First-principles data

We ran r2SCAN on PrGdZn2As2O2 (P4mm) and found that its total magnetic moment without the Pr 4f contribution is 0.00 μB per formula unit.

When Ce<sub>5</sub>PrN<sub>6</sub> (C2/m) is calculated with r2SCAN, the total magnetic moment without the Pr 4f contribution is 3.24 μB per formula unit, the magnetic polarization J without the 4f moments of praseodymium is 0.19 T and the percentage spin polarisation at E<sub>F</sub> without the 4f moments of Pr is 69.